Formula	Symmetry	System	Functional	Result
4H-SiC	P63mc	F on C's site next to a vacancy of Si, 4H polytype, charge 0, spin 1/2, on the hexagonal site of C and the quasi-cubic site of Si, about C1 symmetry, nucleus: C with 3 Si at 1.78 to 1.80 Å, 3.34 Å from the atom with the most spin	DFT-HSE06	A_iso(¹³C) 38.2 MHz; dipolar ¹³C hyperfine coupling constant T (A∥ = a_iso + 2T) 14.6 MHz; atomic spin population (Voronoi partitioning) 0.157 electrons; PAW-sphere s spin population of the atom 0.008 electrons; p contribution to the site's PAW-sphere spin magnetisation 0.083 electrons
cubic diamond (carbon)	-	F on a lattice site, charge -2, spin 1/2, about Cs symmetry, nucleus: C with 4 C at 1.46 to 1.55 Å, 1.46 Å from the atom with the most spin	PBEsol on HSE06 geometries	A_iso(¹³C) -15.3 MHz; dipolar ¹³C hyperfine coupling constant T (A∥ = a_iso + 2T) 0.91 MHz; atomic spin population (Voronoi partitioning) 0.002 electrons